Simulation summary

formula & space group & functional & D$_{calc}$ [g/cm³] & average distance from each atom to its closest neighbor [Å] & lattice parameter a [Å] & unit-cell edge length c [Å] & mean Co-site bond distance (CN = 8) [Å] \\
\hline
RuCoNi2Al4 & R-3m & PBE & 6.444 & 2.495 & 4.121 & 20.26 & 2.505 \\